HSE run on BiSn2Pt9 in P4/mmm, #123, neutral Sn on the Pt site (site 3 of 4), 24-atom supercell, elemental reference states (remark: doubtful: it includes the strain energy of another functional's geometry) finished: energy of formation = 2.19 eV
GGA-PBEsol run on GaZn2Pd4Mg in P4/mmm, #123, neutral Pd vacancy defect, 32-atom supercell, elemental reference states finished: energy of formation = 1.78 eV
GGA-PBEsol run on CdK2N12 in C2/m, #12, neutral K vacancy defect, 45-atom supercell, elemental reference states finished: energy of formation = 4.11 eV
r2SCAN+SOC run on La4Br5Cl in C2/m, neutral La vacancy (next to 4 Br and 2 Cl), 30-atom cell, from the pure elements (remark: doubtful: it includes the strain energy of another functional's geometry) finished: energy of formation = 0.18 eV
MACE-MPA-0 (machine-learned potential) run on Li3As (lithium arsenide) in P63/mmc, #194, neutral Li self-interstitial, 24-atom cell, As-rich growth conditions finished: energy of formation = 1.09 eV
r2SCAN+SOC run on Mo3V8Hf in P3m1, #156, neutral vanadium vacancy defect (site 1 of 4), 36-atom supercell, elemental reference states finished: energy of formation = 2.82 eV
PET-OMat-S+D3(BJ) (machine-learned potential) run on In4PAsSb2 in I-42m, neutral As interstitial, 32-atom cell, from the pure elements finished: energy of formation = 1.94 eV
r2SCAN+D4 run on SiAs (silicon arsenide), neutral Si vacancy defect (site 2 of 3) in a sheet, 36-atom cell, As-rich growth conditions finished: energy of formation = 2.15 eV